First-principles data

## monoclinic La2AsBi (C2/m)
SevenNet-l3i5 (machine-learned potential) results
volume: 33.4 Å³ per atom

## Sc3NiAu2 (P4/mmm), Cd substituting for Au, 1 in 8
HSE results
remark: doubtful
substitution energy: 1.15 eV

## tetragonal TiNiGe2 (P4/nmm)
HSE results
remark: doubtful: it includes the strain energy of another functional's geometry
formation energy: -0.45 eV per atom

## C14 MgIr2
r²SCAN results
density of states within about 0.4 eV of the Fermi level: 0.691 states/eV per atom

## tetragonal BaSrTe2 (P4/mmm), neutral vacancy on the Te sublattice (VTe) (next to 2 Ba and 4 Sr), 32-atom supercell
Hartree-Fock results
remark: doubtful
calculated widest gap near the Fermi level: 4.580 eV
calculated gap between filled and empty levels: 4.580 eV

## rhombohedral SrLaAsS (R3m), neutral interstitial S (S_i), 28-atom supercell, referenced to the pure elements
SevenNet-0+D3(BJ) (machine-learned potential) results
formation energy: -0.08 eV

## cubic Sr2AgBi (Fm-3m), (110) slab, 5.6 Å slab
r²SCAN+D4 results
surface energy: 0.59 J/m²

## trigonal RaPtBiO6 (P312), neutral interstitial Pt (Pt_i), 27-atom supercell, referenced to the pure elements
N12 results
remark: doubtful: it includes the strain energy of another functional's geometry
formation energy: 2.77 eV

## ε-InSe (P-6m2), Ag substituting for In (site 1 of 2), 1 in 16
r²SCAN+D3(BJ) results
lattice constant a: 4.060 Å
lattice constant c: 16.39 Å
mean distance from the doped site to its 4 nearest neighbours: 2.600 Å
change in volume per atom: -1.107 %

## tetragonal Sc4NiCu3 (P4/mmm), (110) slab, 4.5 Å slab
HISS results
work function: 3.42 eV

## cubic ZnSn2 (Fm-3m), neutral H at an interstitial site (H_i), tin-rich, 24 atoms/cell
PET-OMat-S (machine-learned potential) results
formation energy: 1.00 eV

## triclinic K2MoO3S (P-1), substitutional F impurity at the S site (FS), on 1 of 4 sublattice sites
AM05 results
calculated widest gap near the Fermi level: 2.581 eV
calculated gap between filled and empty levels: 0.505 eV

## monoclinic PtNb2S6 (C2/m), freestanding sheet, 2L
r²SCAN+rVV10 results
remark: doubtful
work function: 5.73 eV

## tetragonal KAg2SbSe4 (I-42m), (100) slab, 14.0 Å slab
HSE results
remark: doubtful: the cells may differ in a second way, such as a distortion that only some of them made, so their differences needn't come from the stated change
surface energy: 0.12 J/m²

## tetragonal KLi2SbSe4 (I-42m), substitutional Br impurity at the Se site (BrSe), on 1 of 16 sublattice sites
r²SCAN results
net spin moment of the cell: 0.999 μB
largest spin moment on one atom: 0.186 μB

## SrCa3Au4 (P4/mmm), neutral H interstitial, 32-atom cell
r²SCAN results
density of states within about 0.4 eV of the Fermi level: 0.561 states/eV per atom